Computed values

[r2SCAN meta-GGA] Ba2CuSn3 (space group Fmmm): states at the Fermi level = 0.20 per eV per atom
[r2SCAN meta-GGA] SrBiPtO6 (space group P312): Curie temperature = 171 K, mean field temperature = 240 K, Curie Weiss temperature = 240 K, magnon bandwidth = 197 meV
[r2SCAN meta-GGA] K2CdP2O6 (space group C2/m): energy above hull = 31 meV/atom, cohesive energy = 4.63 eV/atom, density = 3.67 g/cm³
[r2SCAN meta-GGA] Rb2LaAtO6 (space group R-3m): mean Bader charge (Rb) = 0.88 e, mean Bader charge (La) = 2.16 e, mean Bader charge (At) = 3.30 e, mean Bader charge (O) = -1.20 e